Calculated properties

| Compound | Symmetry | Case | Method | Remark | ¹⁷⁷Hf Fermi contact hyperfine interaction [MHz] | Axial part (A∥ − A_iso)/2 of the ¹⁷⁷Hf hyperfine tensor [MHz] |
|---|---|---|---|---|---|---|
| monoclinic HfO2 | P21/c | Mg on Hf's site next to Nb on Hf's site, charge 0, spin 1/2, about C1 symmetry, nucleus: Hf with 7 O at 2.06 to 2.23 Å, 2.23 Å from the atom with the most spin | r2SCAN on HSE06 geometries | this charge is never the stable one; the isotropic part lacks core polarization | -16.9 | -0.49 |